First-principles data

- Sn3SrTe4 (Pm): r²SCAN+rVV10 net magnetization 0.0 μB per atom
- BaCoO5Y2 (P2_1/c): r²SCAN+U net magnetization 0.0 μB per atom
- AsSc2Se (I4_1/amd): DFT-r2SCAN net magnetization 0.0 μB per atom
- Bi3MnPd12 (Im-3m): DFT-r2SCAN net magnetization 0.0 μB per atom
- Ba2CuS3 (Cmcm): DFT-r2SCAN (remark: the magnetic order is undecided) net magnetization 0.0 μB per atom
- Al3Ca2Cu7 (P2/m): DFT-r2SCAN net magnetization 0.0 μB per atom
- GdS3Sc (Pnma): DFT-r2SCAN (remark: the magnetic order is undecided) net magnetization 0.0 μB per atom
- AuGe2LaRu (P4/nmm): DFT-r2SCAN net magnetization 0.0 μB per atom